Calculated properties

We ran RPBE//r²SCAN+rVV10 on the etch step (*Si)2SiF2 + HF(g) → (*Si)SiF3 + *SiH (HF breaking the Si-Si back bond; once the site has reacted with 1 F2) on (111) surface of silicon with one F atop every top-layer Si atom (1.15 nm² cell) (remark: not checked against measurements; an adsorbed atom starts beneath the surface) and found that its binding energy of the reactant on the surface before reaction (negative if bound) is 0.10 eV and its lowest reaction energy found among the sites, separated reactants to product is -0.74 eV.